1. the gas-phase ion-pair formation e⁻ + La(OMe)3 → La(OMe)2⁺ + OCH3⁻ + e⁻: PBE0-D3(BJ)//ωB97X-D3(BJ) (remark: not checked against measurements) thermochemical threshold energy at 0 K 7.83 eV
2. an extra K atom in amorphous GeO2, Fermi level at mid-gap: r²SCAN+rVV10 on r²SCAN geometries (remark: not checked against measurements; a learned potential made the glass) most stable charge state 1 e